compound; space group; case; theory; volume per atom [Å³/atom]
ordered Ge₀.₅Si₂.₅N₄; F4̄3m, #216; +0.8% uniaxial strain along [111]; HSE06; 8.5
Ca1 Cs1 N3 O6; R3, #146; -; PBEsol; 15.2